Simulation summary

At the r2SCAN+U level, Ag2CuBrCl3 in R-3m, rhombohedral shows an electric field gradient Vzz at Cu of 3.27 ×10²¹ V/m², an EFG asymmetry parameter η at the Cu site of 0.00, a Cu quadrupolar coupling magnitude of 17.4 MHz, a highest nuclear quadrupole resonance frequency of copper of 8.70 MHz, an electric field gradient Vzz at Br of 19.3 ×10²¹ V/m² and an EFG asymmetry parameter η at the Br site of 0.00.